First-principles data

r2SCAN gives BaPbS2 (Amm2) a r2SCAN-calculated ε_inf of 6.72.